Simulation summary

Q: What does PBEsol give for a (110) slab of RuNiAl3 (I4mm) (film 6.5 angstroms in thickness)?
A: The surface energy is 1.78 J/m².

Task: estimate the PBE+D3 result for a (11-20) slab of AlBN2 (R3m) (film 8.5 angstroms in thickness) (remark: doubtful: it includes the strain energy of another functional's geometry).
Answer: surface energy 1.75 J/m²

Q: What does SevenNet-0 (machine-learned potential) give for a (110) slab of full-Heusler TiFe2Sn (film 6.3 angstroms in thickness)?
A: The surface energy is 1.69 J/m².

As measured, SiO2 (quartz, P3121) has a mean surface energy of 0.78 J/m² (powder).
Q: What does PBEsol give for the (0001) surface of alpha-quartz SiO2 (P3121) (5.5 Å film)?
A: The surface energy is 2.37 J/m².

Q: What does PBEsol give for a (110) slab of D1a MoNi4 (film 4.1 angstroms in thickness) (remark: doubtful: it includes the strain energy of another functional's geometry)?
A: The surface energy is 2.90 J/m².

Task: estimate the PET-OMat-S (machine-learned potential) result for the (010) surface of Co3NiCu (Imm2) (5.3 Å film).
Answer: surface energy 2.34 J/m²

Task: estimate the PBE result for the (100) surface of CsLiTeO4 (I-4) (15.1 Å film).
Answer: surface energy 0.23 J/m²

Task: estimate the PBEsol result for a (11-20) slab of zinc germanium dinitride (P3m1) (film 6.4 angstroms in thickness).
Answer: surface energy 1.23 J/m²

Q: What does LDA give for a (110) slab of beta1-NiZn (P4/mmm) (film 7.5 angstroms in thickness) (remark: doubtful: it includes the strain energy of another functional's geometry)?
A: The surface energy is 2.52 J/m².

Task: estimate the PBE result for a (100) slab of Zr4PtZn (C2/m) (film 5.4 angstroms in thickness) (remark: doubtful: it includes the strain energy of another functional's geometry).
Answer: surface energy 2.22 J/m²

Measurements on Si (Fd-3m) find a surface energy of 1.23 J/m² ({111} implied).
Task: estimate the PET-OMat-S (machine-learned potential) result for a (001) slab of beta-tin elemental silicon (I4_1/amd) (film 7.9 angstroms in thickness).
Answer: surface energy 0.76 J/m²

Q: What does BLYP give for the (001) surface of α-cristobalite-like CO2 (P41212) (12.7 Å film) (remark: doubtful: it includes the strain energy of another functional's geometry)?
A: The surface energy is -0.93 J/m².

Task: estimate the optB88-vdW result for a (0001) slab of ilmenite-type lithium metaniobate (film 9.4 angstroms in thickness) (remark: doubtful: it includes the strain energy of another functional's geometry).
Answer: surface energy 0.56 J/m²

Task: estimate the PBEsol result for the (010) surface of NbW (Cmmm) (6.8 Å film).
Answer: surface energy 3.05 J/m²

Task: estimate the PBE result for a (100) slab of FeB-type zirconium monogermanide (film 14.2 angstroms in thickness).
Answer: surface energy 2.01 J/m²

Q: What does vdW-DF-cx give for a (001) slab of Fe3Ni2 (Immm) (film 20.0 angstroms in thickness) (remark: doubtful: it includes the strain energy of another functional's geometry)?
A: The surface energy is 3.09 J/m².